Within r2SCAN, ordered Ba<sub>0.3</sub>Sr<sub>0.7</sub> in Amm2, no. 38 is found to have a plasma frequency of 1.07 eV, a rms Fermi velocity of 2.16 ×10⁵ m/s, a resistivity times mean free path of 112 ×10⁻¹⁶ Ω m², a lowest plasma frequency of 0.82 eV, a highest plasma frequency of 1.39 eV and a resistivity times mean free path along best axis of 70.0 ×10⁻¹⁶ Ω m².
Within r2SCAN, YIrPdIn in F-43m, no. 216 is found to have a formation energy of -0.72 eV/atom.
Na<sub>2</sub>CdPt<sub>2</sub>O<sub>6</sub> in C2/m, no. 12 was studied in HSE06, where its computed least direct gap equals 3.40 eV, its computed band gap with spin-orbit coupling equals 3.15 eV and its computed least direct gap with spin-orbit coupling equals 3.38 eV.
CuH<sub>10</sub>C<sub>10</sub>P<sub>2</sub>O<sub>2</sub>I in C2, no. 5 was studied in r2SCAN, where its r2SCAN gap without the coupling equals 2.30 eV.
Within r2SCAN, Pd6SiAs2 in P-62m is found to have a mean Bader basin volume (Pd) of 15.8 Å³, a mean Bader basin volume (Si) of 10.0 Å³ and a mean Bader basin volume (As) of 15.4 Å³.
Within r2SCAN+U, cubic lanthanum titanium trioxide in Pm-3m, no. 221 is found to have a density of 6.34 g/cm³.
CrCoGe in Pnma, no. 62 was studied in r2SCAN, where its electrons per atom (filled shells, Cr 3d) equals 5.0, its band centre from the valence band top (filled shells, Cr 3d) equals -2.22 eV, its electrons per atom (filled shells, Co 3d) equals 8.0, its band centre from the valence band top (filled shells, Co 3d) equals -2.02 eV, its electrons per atom (filled shells, Ge 4s) equals 1.4 and its band centre from the valence band top (filled shells, Ge 4s) equals -9.73 eV.
Within r2SCAN, Ag<sub>4</sub>Zn<sub>8</sub>Al in Pmm2, no. 25 is found to have an interband ε2 (0.5 eV) of 147, an interband ε2 (0.75 eV) of 82, an interband ε2 (1 eV) of 39, an interband ε2 (1.25 eV) of 24, an interband ε2 (1.5 eV) of 18 and an interband ε2 (2 eV) of 18.
Hf7Co2Bi2 in Imm2 was studied in r2SCAN, where its nearest neighbours (Hf–Co) equals 2.50 Å and its nearest neighbours (Hf–Bi) equals 2.97 Å.
Within r2SCAN, HoRuGa<sub>3</sub> in Pm-3m, no. 221 is found to have an interband ε2 (3 eV) of 14 and an interband ε2 (5 eV) of 11.
NiZnAl<sub>4</sub> in I4<sub>1</sub>/amd, no. 141 was studied in r2SCAN, where its plasma frequency equals 6.76 eV, its rms Fermi velocity equals 9.59 ×10⁵ m/s, its resistivity times mean free path equals 11.0 ×10⁻¹⁶ Ω m², its lowest plasma frequency equals 6.62 eV, its highest plasma frequency equals 7.03 eV and its resistivity times mean free path along best axis equals 10.6 ×10⁻¹⁶ Ω m².
CaPt<sub>4</sub>In<sub>6</sub> in I-42m, no. 121 was studied in r2SCAN, where its colour CIELAB (L*) equals 77, its colour CIELAB (a*) equals -4, its colour CIELAB (b*) equals -6 and its colour CIELAB (C*) equals 7.
KLi<sub>2</sub>PSe<sub>4</sub> in I-42m, no. 121 was studied in r2SCAN+rVV10, where its formation energy equals -0.97 eV/atom.
sodium gallium amide (NaGa(NH<sub>2</sub>)<sub>4</sub>) in P2<sub>1</sub>/c, no. 14 was studied in r2SCAN+rVV10, where its electron mass within layers equals 0.45 m_e, its electron density of states mass equals 0.44 m_e, its effective density of conduction states at 300 K equals 7.3e+18 per cm³, its distance to the next conduction band equals 0.88 eV, its hole mass equals 8.8 m_e and its hole mass within layers equals 6.9 m_e.
Within r2SCAN+rVV10, Rb2CuVS4 in Fddd is found to have an electron mass (along a) of 2.1 m_e, an electron mass (along b) of 3.7 m_e and an electron mass (along c) of 15 m_e.
Within r2SCAN, Rb<sub>2</sub>Zn<sub>3</sub>ScF<sub>12</sub> in R-3m, no. 166 is found to have a formation energy of -2.95 eV/atom.